First-principles data

electron-induced loss of a singly charged chlorine cation from gas-phase BCl3 leaving neutral BCl2 and 2 free electrons | PBE0-D3(BJ)//ωB97X-D3(BJ) (remark: not checked against measurements) | minimum energy thermochemically required for the reaction at 0 K: 17.99 eV
Nb⁺ + S + 2e⁻ channel of gas-phase NbS electron ionization | r2SCAN-D4//ωB97X-D3(BJ) (remark: not checked against measurements; an atom's spin-orbit lowering may be too small) | minimum energy thermochemically required for the reaction at 0 K: 12.46 eV